Computed values

Compound; Symmetry; Case; Theory; Lowest optical-branch frequency at the BZ center (negative for an imaginary mode) [cm^-1]
Cd3Mg3Se5Te; P3m1, no. 156; -; r²SCAN; 22.34
SrGeTe2; R-3m, no. 166; -; PET-MAD-S 1.6 (machine-learned potential); 53.80
HfV2N; P4/nmm, no. 129; -; MACE-MPA-0 (machine-learned potential); 91.35
Cu2CdSnSTe3; Cm; at 1.5 GPa; MACE-MPA-0 (machine-learned potential); 42.73
BaCuBi; P-6m2; -; vdW-DF2; 56.05
ordered Cs2MgPbAs1.5P0.5; Fmm2, no. 42; -; r²SCAN; -105.7
ZrAgAl; P-6m2, no. 187; ε = +1.5% along [0001], all other strain components zero; BLYP; 94.54
dhcp Pd; P63/mmc; -; GFN1-xTB (tight binding); 37.54